First-principles data

compound & space group & case & theory & remark & result \\
\hline
cubic TiN & Fm-3m & sheared along [11-2] on (111), cell otherwise free to relax & RPBE & - & true shear stress (at 1.4% shear strain) 2.74 GPa; true shear stress (at 3.5% shear strain) 6.76 GPa; true shear stress (at 7% shear strain) 13.2 GPa; true shear stress (at 10.5% shear strain) 19.6 GPa; true shear stress (at 14% shear strain) 25.1 GPa \\
SiC & F-43m & in shear on (001) along [110], other stresses relaxed & RPBE & - & true shear stress (at 1.4% shear strain) 3.30 GPa; true shear stress (at 3.5% shear strain) 8.21 GPa; true shear stress (at 7% shear strain) 16.2 GPa; true shear stress (at 10.5% shear strain) 23.7 GPa; true shear stress (at 14% shear strain) 30.5 GPa; true shear stress (at 17.5% shear strain) 36.4 GPa \\
hexagonal InN & P63mc & wurtzite-type, sheared along [-12-10] on (10-10) with the remaining stresses relaxed to zero & PBEsol & - & true shear stress (at 1.4% shear strain) 0.76 GPa; true shear stress (at 3.5% shear strain) 1.89 GPa; true shear stress (at 7% shear strain) 3.69 GPa; true shear stress (at 10.5% shear strain) 5.33 GPa; true shear stress (at 14% shear strain) 6.74 GPa; true shear stress (at 17.5% shear strain) 7.84 GPa \\
tetragonal Ti2N & P42/mnm & anti-rutile-type structure, in shear on (010) along [001], other stresses relaxed & r2SCAN & - & true shear stress (at 1.4% shear strain) 2.14 GPa; true shear stress (at 3.5% shear strain) 5.34 GPa; true shear stress (at 7% shear strain) 10.5 GPa; true shear stress (at 10.5% shear strain) 15.2 GPa; true shear stress (at 14% shear strain) 19.4 GPa; true shear stress (at 17.5% shear strain) 21.9 GPa \\
hexagonal VSi2 & P6222 & C40 structure, (11-21)[-12-1-3] shear, all other stress components relaxed & PBEsol & - & true shear stress (at 1.4% shear strain) 2.15 GPa; true shear stress (at 3.5% shear strain) 5.33 GPa; true shear stress (at 7% shear strain) 10.4 GPa; true shear stress (at 10.5% shear strain) 14.9 GPa; true shear stress (at 14% shear strain) 18.6 GPa; true shear stress (at 17.5% shear strain) 21.3 GPa \\
Si & Fd-3m & ordered alloy formed by replacing 1 out of every 16 Si atoms with Te, R3m Si15Te cell, zero net charge, (111)[11-2] shear deformation with all other strains free to relax & RPBE & the structure may change to another form before the highest stress; the cell distorts with no load, and only one orientation of that was followed; a metastable form, as the cell has a lower one with no load & true shear stress (at 32.4% shear strain) 5.85 GPa; true shear stress (at 35.9% shear strain) 6.07 GPa; true shear stress (at 39.4% shear strain) 6.10 GPa; true shear stress (at 42.9% shear strain) 5.88 GPa \\
Ni2Si & Pnma & Co2Si-type structure, axes b < a < c, in shear on (101) along [010], other stresses relaxed & PBEsol & - & true shear stress (at 1.4% shear strain) 1.00 GPa; true shear stress (at 3.5% shear strain) 2.48 GPa; true shear stress (at 7% shear strain) 4.84 GPa; true shear stress (at 10.5% shear strain) 6.81 GPa; true shear stress (at 14% shear strain) 8.14 GPa; true shear stress (at 15.8% shear strain) 8.47 GPa \\
trigonal Al3Pd2 & P-3m1 & Ni2Al3-type (D5₁₃), relaxed shear on (10-11) along [-12-10] & r2SCAN & the indices depend on the axes' setting, which may be turned 180° about c from the usual one & true shear stress (at 21% shear strain) 13.2 GPa \\
cubic RhSi & P213 & B20 structure, (001)[100] slip system sheared, remaining stresses relaxed & PBEsol & - & true shear stress (at 17.5% shear strain) 12.1 GPa; true shear stress (at 21% shear strain) -13.3 GPa \\
InP & F-43m & ordered alloy formed by replacing 1 out of every 8 P atoms with Sb, F-43m In8P7Sb cell, zero net charge, (111)[11-2] shear deformation with all other strains free to relax & RPBE & - & true shear stress (at 1.4% shear strain) 0.31 GPa; true shear stress (at 3.5% shear strain) 0.75 GPa; true shear stress (at 7% shear strain) 1.42 GPa; true shear stress (at 10.5% shear strain) 1.99 GPa; true shear stress (at 14% shear strain) 2.48 GPa; true shear stress (at 17.5% shear strain) 2.89 GPa \\
HfO2 & Pca21 & polar orthorhombic structure, axes b < c < a, in shear on (001) along [100], other stresses relaxed & r2SCAN & - & true shear stress (at 1.4% shear strain) 1.37 GPa; true shear stress (at 3.5% shear strain) 3.33 GPa; true shear stress (at 5.2% shear strain) 4.79 GPa; true shear stress (at 6.1% shear strain) 5.35 GPa; true shear stress (at 7% shear strain) 5.77 GPa; true shear stress (at 7.4% shear strain) 5.85 GPa \\
orthorhombic IrSi & Pnma & MnP-type, b < a < c, (001)[010] shear, all other stress components relaxed & r2SCAN & - & true shear stress (at 14% shear strain) 14.5 GPa; true shear stress (at 17.5% shear strain) 13.9 GPa \\
hexagonal BN & P63mc & wurtzite-type, sheared along [2-1-10] on (0001) with the remaining stresses relaxed to zero & PBEsol & - & true shear stress (at 21% shear strain) 60.7 GPa; true shear stress (at 24.5% shear strain) 67.0 GPa; true shear stress (at 28% shear strain) 71.6 GPa; true shear stress (at 29.8% shear strain) 72.7 GPa; true shear stress (at 30.6% shear strain) 72.4 GPa \\